{"compound": "SnO2 (amorphous)", "system": "reaction Sn-O + HF → Sn-F + H-O of one molecule with one Sn-O bond, at one 2.05 Å bond picked for a low transition state, with the attacked Sn bonded to 5 O, and the leaving O to 3 Sn at angles of 106° and 126° to the bond, in the product", "method": "r2SCAN+rVV10", "remark": "a learned potential made the glass; other bonds change too; the molecule falls apart with no barrier; the attacked bond doesn't fully break", "separation between the Sn under attack and the departing O [Å]": 2.28, "Sn–F_mol distance at the attacked Sn [Å]": 2.31, "interatomic distance between the reacting molecule's F and the migrating H [Å]": 1.79, "distance between the leaving O and the transferred H [Å]": 0.98}